{"compound": "amorphous InGaZnO4 (cooled at 3 K/ps)", "system": "O atom (bonded to 2 In, 1 Ga and 1 Zn; 3.45 Å from the defect) at an O vacancy holding one H (charge +1; as H on metal; the missing O was bonded to 1 Ga and 3 Zn; nearest metals Ga at 1.8 Å, Zn at 1.9 Å, Zn at 2.9 Å, Zn at 3.1 Å and Ga at 3.3 Å)", "method": "LAK on r2SCAN geometries", "remark": "such values missed their lab check; a learned potential made the glass; includes a lasting rearrangement of the glass; the sign means little, as η is near 1", "oxygen-17 quadrupolar coupling C_Q [MHz]": -2.07}